Formula; System; Theory; Remark; Quadrupole coupling C_Q of ⁶⁷Zn [MHz]
amorphous InGaZnO4 quenched at 270 K/ps; "Zn atom (bonded to 4 O; 1.78 Å from the defect) at an O vacancy holding one H (charge +1; as H on metal; the missing O was bonded to 1 In and 2 Zn; nearest metals Zn at 1.8 Å, In at 2.2 Å, Zn at 2.3 Å, In at 2.8 Å and Ga at 3.1 Å)"; HSE06 on r2SCAN geometries; "such values missed their lab check; a learned potential made the glass; includes a lasting rearrangement of the glass"; -20.7